| crystal | case | functional | remark | result |
|---|---|---|---|---|
| 5-layer stack of WS2 in AbA BcB CaC AbA BaB stacking | stacking notation starts at the bottom, capitals mark anions | rev-vdW-DF2 with spin-orbit coupling | not checked against measurements | E$_v$(Γ) vs. top-surface vacuum level -5.401 eV; VBM weight on layer 1 from the bottom 1 %; VBM weight on layer 2 from the bottom 11 %; VBM weight on layer 3 from the bottom 34 %; VBM weight on layer 4 from the bottom 42 %; VBM weight on layer 5 from the bottom 12 % |
| Ge(SiH$_3$)$_2$(OH)-H + OH⁻ (aqueous Ge-H cleavage, SiGe cluster model) | 3 additional explicit water molecules, 1 M etchant, associative mechanism | LC-ωPBE-D3(BJ)/SMD//B3LYP-D4 | this method missed its lab check; no saddle was found, so a constrained structure stands in for it | G(TS2) − G(separated reactants) for the Ge–H bond-breaking step at 25 °C 107.3 kJ/mol |
| aqueous [Sc(HO$_2$)(OH)(H$_2$O)$_4$]⁺ ion | pentagonal bipyramidal, singlet, ligand bound by 1 O and 1 OH, protonated at coordinated O; ligand, in any protonation state: peroxide | B3LYP-D4/C-PCM with 12 explicit outer waters | - | ⟨r(Sc–O_lig)⟩ 2.064 Å; mean bond length from Sc to the ligand's OH 2.238 Å; mean Sc–O(hydroxo) distance 1.998 Å; average Sc–O distance to the coordinated water molecules 2.226 Å; n$_{HB}$ donated to outer-shell waters 8; total number of HBs accepted from the outer solvating waters 4 |
| H ingress at the Al-terminated (110) face of Al$_3$Ta | the most weakly bound atom of an adsorbed layer of 10.0 H atoms/nm² (7 per cell), with the others left on the surface, from its most stable site on the surface to that up to 2.15 Å deep, no tunneling | RPBE + harmonic transition-state theory on rescaled rev-vdW-DF2 geometries and vibrations | not checked against measurements | decadic logarithm of the 200 °C rate coefficient in s⁻¹ 3.1; decadic logarithm of the 300 °C rate coefficient in s⁻¹ 4.8; decadic logarithm of the 400 °C rate coefficient in s⁻¹ 6.1 |